DFT-HSE06 run on CuSnAsTe in R3m finished: formation enthalpy = -0.18 eV/atom
DFT-PBEsol run on Al₄Ir₃Pt in Pmmm, #47 finished: formation enthalpy = -0.92 eV/atom
SCAN run on Ca₄SSe₃ in P4/mmm, #123 (remark: doubtful: it includes the strain energy of another functional's geometry) finished: formation enthalpy = -2.32 eV/atom
DFT (LDA) run on As₄B₂Ga₅Sb₃ in R3m, #160 (remark: doubtful: it includes the strain energy of another functional's geometry) finished: formation enthalpy = 0.06 eV/atom
DFT-r2SCAN run on Ti3Te in P63/mmc finished: formation enthalpy = -0.30 eV/atom
PET-MAD-S 1.6 (machine-learned potential) run on AlGa₄NP₃Sb in Cm, #8 finished: formation enthalpy = -0.38 eV/atom
RPA@r2SCAN run on CuGaIrZn in I-4m2, #119 finished: formation enthalpy = -0.27 eV/atom
DFT-PBEsol run on AsLi₆P in P-6m2, #187, 1 + 1 superlattice finished: formation enthalpy = -0.71 eV/atom
DFT-r2SCAN run on SnTi₂Zn₂ in Cmmm, #65 finished: formation enthalpy = -0.26 eV/atom
SOGGA run on MgV2S4 in C2/m finished: formation enthalpy = -1.14 eV/atom
rVV10 run on HfSnTe₄ in C2/m, #12 finished: formation enthalpy = -0.41 eV/atom
r2SCAN+D3(BJ) run on F₅SSeSi in Cm, #8 finished: formation enthalpy = -2.30 eV/atom
DFT-PBEsol run on AcGaF6 in R-3m finished: formation enthalpy = -3.42 eV/atom
DFT-r2SCAN run on As₄NbTa₃ in C2, #5 finished: formation enthalpy = -0.68 eV/atom
DFT-PBEsol run on As₃Ca₂Mn₂PRh₂ in C2, #5 (remark: doubtful: it relaxed to a cell whose proportions differ from the given one's by over 8%) finished: formation enthalpy = -0.74 eV/atom
DFT-PBEsol run on GaN₄PZn₂ in I-4, #82 finished: formation enthalpy = -0.56 eV/atom